Simulation summary

Calculations on Pb_Ga in GaZn3Ca (space group I4mm) (1 in every 5 substituted) with HSE06 hybrid DFT yield a substitution energy of 0.36 eV.